Computed values

HSE06 on r²SCAN+rVV10 geometries gives AlN with dual cation substitution by Sr (25%) and Ti (25%) in the layered-hexagonal (h-BN-type) phase, layers held planar (fully relaxed, single Al24Sr12Ti12N48 SQS) (remark: not checked against measurements) an E − Ewz of 262.6 meV per formula unit. r²SCAN predicts that Y-doped antipolar orthorhombic Pbca HfO2 with 6.25% Y on the cation sites and 1.56% charge-compensating O vacancies on the O sites (coherent with the (111) plane of the polar phase at +1% biaxial strain, in its own most stable orientation, one SQS supercell (Hf30Y2O63)) (remark: not checked against measurements) has an energy difference from the polar Pca2_1 film, E − E_film(Pca2_1) of -10.3 meV per formula unit. RPBE on r²SCAN geometries predicts that Ir on Hf's site in Hf (P63/mmc) (remark: not checked against measurements) has a dissolution energy of Ir, referenced to bulk Ir of -0.69 eV. RPBE//rev-vdW-DF2 gives the reaction CH3OH* → CH2OH* + H* on Mo(110) precovered with 8.0 O per nm² (1.12 nm² cell) (remark: not checked against measurements) a reaction energy with each species adsorbed separately of 0.37 eV. RPBE gives InAs (F-43m) (under uniaxial compression along [110], all other stress components relaxed) a true compressive stress at 0.8% compression of 0.53 GPa, a true compressive stress at 2% compression of 1.36 GPa, a true compressive stress at 4% compression of 2.83 GPa, a true compressive stress at 6% compression of 4.43 GPa, a true compressive stress at 8% compression of 6.05 GPa and a true compressive stress at 10% compression of 7.86 GPa. LDA predicts that Be/Ti co-doped rocksalt GaN with 12.5% Be and 12.5% Ti on the cation sites (fully relaxed, single Ga36Be6Ti6N48 SQS) (remark: the same calculation in r2SCAN+rVV10 missed its lab check) has an E − Ewz of 646.1 meV per formula unit. HSE06 on r²SCAN geometries predicts that a Ga atom (bonded to 4 O; 3.80 Å from the defect) at interstitial H (charge +1; as a hydroxyl; nearest metals In at 2.5 Å, In at 2.6 Å, Ga at 2.9 Å, In at 3.2 Å and In at 3.5 Å) in low-density non-crystalline InGaZnO4 (mass density 5.53 g/cm³) (remark: such values missed their lab check; a learned potential made the glass; the sign means little, as η is near 1) has a ⁷¹Ga quadrupolar coupling constant C_Q of -9.4 MHz. TASK on r²SCAN+rVV10 geometries predicts that a shorted metal-ferroelectric-metal structure of Pca2_1 Hf0.5Zr0.5O2(001) with Ti-terminated TiN(111) as top and bottom electrodes (N = 8 cation planes, ordered alloy, strained rock-salt TiN fitted to the film, atomically sharp single-domain model, polarization referenced to cubic fluorite, W replacing the electrode metal in the plane touching the top interface, polarization directed away from the top interface) (remark: not checked against measurements; the film became distorted at an interface; the reference film became distorted at an interface) has a shift in the top-interface electron SBH from the unmodified interface's of 0.48 eV. r²SCAN gives an O atom (bonded to 1 In, 1 Ga and 2 Zn; to 1 Ga and 2 Zn without the defect; 3.30 Å from the defect) at interstitial H (charge -1; as a hydroxyl; nearest metals Ga at 2.4 Å, Ga at 2.5 Å, Zn at 2.5 Å, In at 2.7 Å and In at 2.7 Å) in amorphous 3:2:1 indium-gallium-zinc oxide (remark: such values missed their lab check; a learned potential made the glass; it may ionize in a larger cell; metals trap two of the electrons, and in HSE06 such forms are almost never as stable as charge +1) an electric quadrupole coupling constant C_Q of the O-17 nucleus of 2.60 MHz and an asymmetry parameter η of the electric field gradient tensor of 0.23. rev-vdW-DF2 gives a 5-atom palladium nucleus on the surface of monolayer MoSe2 (adsorption only, no surface reaction) (remark: the same calculation in r2SCAN+rVV10 missed its lab check) a relative energy of the upright or heaped isomer with respect to the flat-lying isomer of -0.25 eV. r²SCAN on HSE06 geometries predicts that B on Si's site next to a vacancy of O in HfSiO4 (I41/amd) (charge 0, spin 1/2, about Cs symmetry, nucleus: Hf with 8 O at 2.12 to 2.29 Å, 6.58 Å from the atom with the most spin) has a spin density integrated over the atom's Voronoi cell of 0.004 electrons. r²SCAN ΔSCF on r²SCAN+rVV10 geometries gives an O atom (in C9H21O3Ti; bonded to C and Ti, and to Zr of the surface) of the adsorbed product of the step O-H* + Ti(OiPr)4 → O-Ti(OiPr)3* + iPrOH on hydroxylated monoclinic ZrO2(001), with 7.5 bridging OH per nm² (coverage 0.93 per nm²) (remark: its lab check passed, but had no case like this; the product may have lower forms) a binding energy Eb of the oxygen 1s level with respect to the vacuum level of the surface without adsorbates (calibrated to one measured line) of 536.15 eV, an O 1s CLS relative to the substrate component of 1.13 eV, a ΔBE_initial(O 1s) vs. substrate peak of 0.59 eV and a core-hole screening contribution to the O 1s BE shift relative to the substrate signal of 0.54 eV.